Crystal; Symmetry; Case; Theory; Remark; Result
hexagonal wurtzite Al0.67Sc0.33N(0001) slab between the Ti-terminated (111) surfaces of two TiN electrodes shorted together; -; 8 cation planes thick, ordered alloy with zigzag chains of the rarer cation, rock-salt TiN strained to fit the film, abrupt single-domain model; r2SCAN+rVV10; "not checked against measurements; the electrode is strained by up to 5.6%"; out-of-plane electric field in the film (negative when opposite to the polarization) 6.0 MV/cm
alpha-Al2O3; R-3c; interstitial Zn, charge +2, no free-carrier scattering, 1e20 defects/cm³, averaged over directions; r2SCAN + T-matrix and Boltzmann transport; "this method missed its lab check on dopants that give free carriers; the defect's scattering is probably a little low"; "κ_lat(200 K) 48.1 W/mK; κ_lat(400 K) 21.7 W/mK; κ_lat(600 K) 14.9 W/mK"
BuPO3H2 adsorbed on Ru(0001), with a quarter layer of O in hcp hollows (2×2); -; coverage 0.57 per nm², intact; r2SCAN+rVV10; -; "total Bader charge summed over the adsorbate atoms, net of nuclear charge 0.07 e; Δφ upon adsorption -0.52 eV"
TiN; Fm-3m; isolated 0.21 nm thick (100) slab, 1 atomic layer, 300 K, current along [001]; PBEsol on rescaled r2SCAN geometries; not checked against measurements; "ballistic conductance per unit width at E − EF = -0.2 eV 2.98 G₀/nm; ballistic conductance per unit width at E − EF = -0.1 eV 3.30 G₀/nm; ballistic conductance per unit width at E − EF = +0.1 eV 3.74 G₀/nm; ballistic conductance per unit width at E − EF = +0.2 eV 4.36 G₀/nm"
amorphous SiO2 with 4.1 OH per nm²; -; "reaction O-SiH(NMe2)2* + H2O → O-SiH(NMe2)(OH)* + HNMe2 (co-reactant's ligand exchange; following O-H* + SiH(NMe2)3 → O-SiH(NMe2)2* + HNMe2; the grafted Si is bonded to one O of the surface), 1.45 nm² cell"; rev-vdW-DF2//r2SCAN+rVV10; "not checked against measurements; one patch of a glass that a learned potential made"; "precursor-state adsorption energy before reaction (negative = bound) -0.49 eV; net reaction energy including product desorption, from separated reactants to separated products -0.23 eV"
Si; Fd-3m; C_Si at the perfect screw dislocation, Burgers vector 1/2⟨110⟩, line along ⟨110⟩, core structure: glide set, reconstructed with a double period, one defect per 15.4 Å of line; dielectric-dependent r2SCAN hybrid on r2SCAN geometries; the same calculation in r2SCAN missed its lab check; binding energy to the dislocation in charge state 0 (positive = attractive) 0.29 eV
single N-for-O substitution in a low-density model of amorphous InGaZnO4 at 5.24 g/cm³; -; at an O site originally bonded to Ga at 1.80 Å, Ga at 1.87 Å, Zn at 1.95 Å; DD-PBE0; "a learned potential made the glass; not checked against measurements, and a related check on crystals missed; a single hole may be bound too weakly; one site in one model"; "(+/0) charge transition level below the CBM 2.07 eV; (0/-) charge transition level below the CBM 1.02 eV; (+/0) charge transition level above the VBM 1.54 eV; (0/-) charge transition level above the VBM 2.58 eV"
bare Cu(111) surface; -; "tricarbonyl(trimethylenemethane)ruthenium adsorbed on a full inhibitor layer of 1,3-dimethylimidazol-2-ylidene (bound by IMe → C5H7N2* + ½ H2; 3.4 per nm²), less one molecule per cell,, 1.48 nm² cell, gas at 10 Pa"; transition-state theory on rev-vdW-DF2//r2SCAN+rVV10; "not checked against measurements; with estimated vibrations"; base-10 logarithm of the equilibrium fractional coverage of the intact adsorbate at 250 °C, without reactions -10.5
the gas-phase dissociative electron attachment e⁻ + SbH2(OiPr) → SbH2 + OiPr⁻; -; -; CCSD(T)//ωB97X-D3(BJ); not checked against measurements; thermodynamic threshold energy at 0 K 1.03 eV
D513 Ni2Al3(11-20) / 7.4 Cl atoms per nm² / D513 Ni2Al3(11-20) junction; -; listed from the bottom up, close-packed rows parallel; RPBE; "the same calculation in r2SCAN missed its lab check; an idealized interface; a lower structure may exist"; work of separation along the weakest cleavage plane 0.46 J/m²
the reaction MoOCl4* → MoOCl3* + Cl* on Mo(110) precovered with 5.3 NH per nm²; -; 1.12 nm² cell; harmonic transition-state theory on optB88-vdW//rev-vdW-DF2; "the same calculation in rev-vdW-DF2 missed its lab check on clean surfaces' barriers; the layer rearranges into a higher form than its reference, and a lower one may exist; no saddle, as the path falls straight to the products; may be too fast, as any rise to the separated fragments isn't counted"; log10 of the reactive sticking probability at 300 °C, assuming no blocking by the layer 0.0
amorphous HfO2 with 6.7 OH per 100 Å² of surface; -; reaction O-H* + Ru(EtCp)2 → O-Ru(EtCp)* + EtCpH (Ru(EtCp)2 = bis(ethylcyclopentadienyl)ruthenium), 1.19 nm² cell, gas at 10 Pa; transition-state theory on rev-vdW-DF2//r2SCAN+rVV10; "not checked against measurements; one patch of a glass that a learned potential made"; "Arrhenius activation energy for desorption of the gaseous product at 250 °C 1.20 eV; log10 of the first-order rate constant for desorption of the gaseous product in s⁻¹ at 250 °C 7.1"